Computed values

| Crystal | Space group | System | Theory | Remark | Result | experiment |
|---|---|---|---|---|---|---|
| AuInTe2 | P3m1 | (11-20) surface, 4.6 Å film | DFT (PBE) | - | mean nearest-neighbour distance 2.696 Å; distance between the top and bottom atomic planes of the slab 3.378 Å; minimum nearest-neighbour distance 2.626 Å | - |
| ZrVS₂Se₂ | Pm | two-dimensional (2D) nanosheet, 1L nanosheet | PBE+D3(BJ) | - | net magnetic moment μ 0.18 μ_B/atom | - |
| ordered ZnS₀.₅Se₀.₅ | P3m1 | selenium-site antimony (site 2 of 4), 25% Sb doping | DFT (PBE) | - | theoretical energy gap between occupied and unoccupied states 0.000 eV | - |
| epsilon-Fe | - | (0001) surface plane, thickness t = 5.7 Å | DFT (LDA) | doubtful | mean nearest-neighbour distance 2.305 Å; distance between the top and bottom atomic planes of the slab 3.679 Å; minimum nearest-neighbour distance 2.305 Å | - |
| CsCd₄P₃ | R3̄m | (112̄0) surface plane, thickness t = 4.3 Å | PBE+D3(BJ) | - | E_vac − E_CBM 1.66 eV | - |
| GaP | P3m1 | - | rSCAN | - | theoretical max. energy gap near EF 1.661 eV; theoretical energy gap between occupied and unoccupied states 1.661 eV | GaP (sphalerite): band gap 2.3 eV |
| PdNiGe₂ | Pmn2₁ | (100) surface plane, thickness t = 5.2 Å | DFT (r2SCAN) | - | electron work function 4.46 eV | - |
| InAlPAs | R3m | neutral As interstitial, 28-atom cell, from the pure elements | rSCAN | doubtful: it includes the strain energy of another functional's geometry | formation enthalpy 3.25 eV | - |
| TiAl | - | slab model of the (110) surface, around 8 Å thick, {100} surface in the parent cubic setting, substitutional Hg on the outermost Al sites | DFT (PBEsol) | - | density of states N(E) averaged over approximately EF ± 0.2 eV 1.191 states/eV per atom; near-EF spin polarization 0.82 %; maximum site-projected spin moment 0.156 Bohr magnetons | - |
| ordered Ge₀.₂₅Si₀.₇₅O₂ | P4̄ | oxygen-site arsenic (next to 2 Si), 1 out of 16 | DFT (PBEsol) | - | lattice parameter c 7.517 Å; average bond length at the dopant site (2 nearest neighbors) 2.325 Å; ΔV/V (per-atom volumes) 5.200 % | - |
| La4N3HF2 | Pm | - | DFT (PBE) | - | electron band mass 1.09 m₀ | - |
| CdS | - | slab model of the (112̄0) surface, ca. 8 Å thick, outermost sulfur exchanged for selenium | HSE06@PBE | - | E_vac − E_CBM 4.03 eV | - |
| pyrite-type PtSb₂ | Pa3̄ | platinum-site iridium, 1 out of 8 | DFT (PBE) | - | substitution energy E_sub 0.61 eV | - |
| ordered Ga₀.₅Al₀.₅P₀.₅Sb₀.₅ | R3m | - | rSCAN | - | theoretical bandgap energy 0.63 eV | - |
| NaYBi | I4/mmm | (100) surface, 9.6 Å film | DFT (PBEsol) | - | mean nearest-neighbour distance 3.132 Å; distance between the top and bottom atomic planes of the slab 7.559 Å; minimum nearest-neighbour distance 3.072 Å | - |
| AgSi4 | Fmmm | (100) surface, 4.9 Å film | DFT (PBEsol) | - | E_surf 0.44 J/m^2 | - |